Calculated properties

Zn2STe (Cm), Bi substituting for Te (site 2 of 3), 1 in 9
functional: DFT-r2SCAN
lattice constant a: 7.027 Å
lattice constant b: 4.058 Å
lattice constant c: 20.32 Å
mean distance from the doped site to its 4 nearest neighbours: 2.620 Å
change in volume per atom: 0.207 %